Computed values

1. bare α-Al2O3(0001), surface Al atom (bonded to 3 O, and to F of the adsorbate; 0.5 Å above the adsorbate-free surface's top heavy atom; one of 2 alike) beside reacted SiF2 (split into Si (on O) and 2 × F (on Al)), coverage 0.73 per nm²: r²SCAN on r²SCAN+rVV10 geometries (remark: other products may be lower) ground-state Bader charge of Al 2.49 e, Al Bader charge (core-hole state, incl. hole charge) 3.00 e